Simulation summary

Within HSE06, N incorporated on the O sublattice in polar orthorhombic zirconium oxide (Wyckoff position 4a (0.13, 0.43, 0.36)) (remark: further charges may be stable) is found to have a ZPL of the conduction-band-to-defect transition (initial charge state 0) of 3.32 eV, a structural relaxation energy after a defect of charge 0 captures an electron of 1.20 eV, an avg. phonon energy (e⁻ capture at q = 0) of 55 meV, a lower bound on the HR factor for electron capture at charge 0 of 21.8, a classical barrier height E$_b$ for radiationless electron capture at defect charge 0 of 0.94 eV and an emission maximum assuming radiative electron capture by a center of charge 0 of 2.12 eV.

Within r2SCAN with HSE06 band edges, Se vacancy in La2SiO4Se in Pbcm (remark: further charges may be stable) is found to have a zero-phonon line energy E$_{ZPL}$ for capture of a hole by the defect with charge +1 of 1.88 eV, a lattice reorganization energy λ (h⁺ capture, initial q = +1) of 0.64 eV, an average vibrational quantum for hole capture by a center of charge +1 of 38 meV, a HR factor S, lower limit (h⁺ capture, charge state +1) of 16.8, a classical activation energy for non-radiative capture of a hole by the defect with charge +1 of 0.60 eV and an emission maximum assuming radiative hole capture by a center of charge +1 of 1.24 eV.

Within r2SCAN+rVV10 with HSE06 band edges, a Se monovacancy in Zn$_3$Te$_2$Se in Cc, #9 is found to have a zero-phonon line energy E$_{ZPL}$ for capture of a hole by the defect with charge +1 of 1.29 eV, a lattice reorganization energy λ (h⁺ capture, initial q = +1) of 1.15 eV, an average vibrational quantum for hole capture by a center of charge +1 of 10 meV, a HR factor S, lower limit (h⁺ capture, charge state +1) of 111.6 and a classical activation energy for non-radiative capture of a hole by the defect with charge +1 of 0.00 eV.

A Te-on-Zn antisite defect in Zn$_4$TeSe$_3$ in R3m, #160 (Wyckoff position 3a (0, 0, 0.49)) was studied in r2SCAN+rVV10 with HSE06 band edges (remark: further charges may be stable), where its zero-phonon line energy E$_{ZPL}$ for capture of a hole by the defect with charge -1 equals 1.06 eV, its lattice reorganization energy λ (h⁺ capture, initial q = -1) equals 0.75 eV, its average vibrational quantum for hole capture by a center of charge -1 equals 12 meV, its HR factor S, lower limit (h⁺ capture, charge state -1) equals 62.6 and its classical activation energy for non-radiative capture of a hole by the defect with charge -1 equals 0.03 eV.

Within r2SCAN with HSE06 band edges, a Cu-on-Zr antisite defect in Cu$_4$Zr$_7$S$_{16}$ in R3m, #160 (9b site (0.17, 0.83, 0.89)) (remark: further charges may be stable) is found to have a zero-phonon line energy E$_{ZPL}$ for capture of a hole by the defect with charge -2 of 0.84 eV, a lattice reorganization energy λ (h⁺ capture, initial q = -2) of 0.27 eV, an average vibrational quantum for hole capture by a center of charge -2 of 12 meV, a HR factor S, lower limit (h⁺ capture, charge state -2) of 21.7, a classical activation energy for non-radiative capture of a hole by the defect with charge -2 of 0.32 eV and an emission maximum assuming radiative hole capture by a center of charge -2 of 0.58 eV.

A N interstitial defect in molybdenite (molybdenum(IV) sulfide) in P6$_3$/mmc, #194 was studied in HSE06, where its zero-phonon line energy E$_{ZPL}$ for capture of a hole by the defect with charge -1 equals 0.75 eV, its lattice reorganization energy λ (h⁺ capture, initial q = -1) equals 0.09 eV, its average vibrational quantum for hole capture by a center of charge -1 equals 32 meV, its HR factor S, lower limit (h⁺ capture, charge state -1) equals 2.7, its classical activation energy for non-radiative capture of a hole by the defect with charge -1 equals 1.25 eV and its emission maximum assuming radiative hole capture by a center of charge -1 equals 0.66 eV.

Within r2SCAN with HSE06 band edges, an O monovacancy in Hf$_3$O$_3$N$_2$ in Cm, #8 (Wyckoff position 2a (0.81, 0, 0.32)) (remark: further charges may be stable) is found to have a ZPL of the conduction-band-to-defect transition (initial charge state +2) of 2.32 eV, a structural relaxation energy after a defect of charge +2 captures an electron of 0.91 eV, an avg. phonon energy (e⁻ capture at q = +2) of 47 meV, a lower bound on the HR factor for electron capture at charge +2 of 19.4, a classical barrier height E$_b$ for radiationless electron capture at defect charge +2 of 0.55 eV and an emission maximum assuming radiative electron capture by a center of charge +2 of 1.41 eV.

Within r2SCAN with HSE06 band edges, a Ti-on-Mg antisite defect in normal spinel dimagnesium titanate (remark: further charges may be stable) is found to have a zero-phonon line energy E$_{ZPL}$ for capture of a hole by the defect with charge +1 of 3.58 eV, a lattice reorganization energy λ (h⁺ capture, initial q = +1) of 0.87 eV, an average vibrational quantum for hole capture by a center of charge +1 of 88 meV, a HR factor S, lower limit (h⁺ capture, charge state +1) of 9.9, a classical activation energy for non-radiative capture of a hole by the defect with charge +1 of 2.10 eV and an emission maximum assuming radiative hole capture by a center of charge +1 of 2.70 eV.